Computed values

C on O's site next to interstitial H in monoclinic HfO2 (space group P21/c) (on the O site with 3 Hf neighbours at a mean 2.08 Å, net spin 1 μB at charge +2 and 0 μB at charge +1) was studied in DD-r²SCAN + one-dimensional multiphonon theory with HSE06 coupling (remark: it has rearranged away from the named sites; one charge is never the lowest (negative U); the host also self-traps holes; such values missed their lab check badly, and real capture can be far faster), where its direct multiphonon hole capture cross-section at 300 K, charge state +1 equals 1.3e-24 cm².